DFT results

## Mo2WPt12 intermetallic (space group I4/m)
BEEF-vdW results
remark: doubtful: it includes the strain energy of another functional's geometry
mixing enthalpy with respect to I4/m MoPt4 and I4/m WPt4: -0.277 meV/atom